DFT results

| crystal | system | method | remark | result |
|---|---|---|---|---|
| wet-etch step in which aqueous NH2O⁻ breaks the Si-H bond of the silicon model cluster Si(SiH3)2F-H | 3 extra explicit H2O, [etchant] = 1 M, associative pathway | ωB97M-V/SMD//B3LYP-D4 | this method missed its lab check; no saddle was found, so a constrained structure stands in for it | electronic energy of the first transition state relative to the separated reactants (Si-O forms and H transfer) -25.0 kJ/mol |
| Si-N cleavage reaction in the SiN_x wet etch by aqueous HF (model cluster SiF3-N(SiH3)2) | 6 extra explicit H2O, [etchant] = 1 M, associative pathway | ωB97M-V/SMD//B3LYP-D4 | this method missed its lab check; no saddle was found, so a constrained structure stands in for it | electronic energy of the first transition state relative to the separated reactants (Si-F forms and H transfer) -26.7 kJ/mol |
| NH3 attack on a TaO(OH)2-OTaO(OH)2 cluster representing Ta2O5 with Ta–O bond rupture in aqueous medium | 3 additional explicit water molecules, 1 M etchant, pathway in which the metal first binds the incoming group | ωB97M-V/SMD//B3LYP-D4 | this method missed its lab check; includes the metal's uptake of water; the metal may hold too few waters; forms with a further bridge, which can be much lower, were left out | electronic energy of the first transition state relative to the separated reactants (Ta-N forms and H transfer) -115.0 kJ/mol; electronic energy of the second transition state relative to the separated reactants (Ta-O breaks) -118.4 kJ/mol |
| aqueous oxidation of the Si-Sb bond of SiH2(OH)-SbH2 (a cluster model of antimony-doped silicon) by H2O2 with F⁻ | stepwise oxidation mechanism, with 3 additional explicit waters, etchant as a preformed complex at 1 M | ωB97M-V/SMD//B3LYP-D4 | this method missed its lab check | electronic energy of the first transition state relative to the separated reactants (Si-O forms and H transfer) 6.1 kJ/mol; electronic energy of the first intermediate relative to the separated reactants (adduct) -5.2 kJ/mol; electronic energy of the second intermediate relative to the separated reactants (with the bond broken and a new group on the center) -19.7 kJ/mol; electronic energy of the third transition state relative to the separated reactants (Sb-O forms, O-O breaks and 3 H transfers) 29.0 kJ/mol; electronic energy of the product complex relative to the separated reactants -465.3 kJ/mol |
| Si–Si bond rupture in aqueous medium with F⁻ as the etching species (silicon represented by the cluster SiF3–SiH(SiH3)2) | 3 extra explicit H2O, [etchant] = 1 M, associative pathway | ωB97M-V/SMD//B3LYP-D4 | this method missed its lab check; no saddle was found, so a constrained structure stands in for it | electronic energy of the first transition state relative to the separated reactants (Si-F forms) -37.7 kJ/mol |
| Ta-N bond-breaking reaction in wet etching of an oxidized tantalum nitride surface (modeled as the cluster TaO(OH)2-NHTaO(OH)2) by aqueous HF | 3 additional explicit water molecules, 1 M etchant, pathway in which the metal first binds the incoming group | ωB97M-V/SMD//B3LYP-D4 | this method missed its lab check; includes the metal's uptake of water; the metal may hold too few waters; forms with a further bridge, which can be much lower, were left out | electronic energy of the first transition state relative to the separated reactants (Ta-F forms and H transfer) -165.7 kJ/mol; electronic energy of the intermediate relative to the separated reactants (with the bond whole and a new group other than water on the metal) -230.7 kJ/mol; electronic energy of the second transition state relative to the separated reactants (Ta-N breaks and H transfer) -180.4 kJ/mol |
| Ge–Si bond cleavage in GeH3-SiH3 (a cluster model of SiGe) by aqueous F⁻ in the presence of NH4⁺ | 3 additional explicit water molecules, 1 M preassociated etchant, direct pathway without adduct formation | ωB97M-V/SMD//B3LYP-D4 | this method missed its lab check; no saddle was found, so a constrained structure stands in for it | electronic energy of the first transition state relative to the separated reactants (Ge-F forms and Ge-Si breaks) 122.1 kJ/mol; electronic energy of the second transition state relative to the separated reactants (Ge-O forms) 118.6 kJ/mol |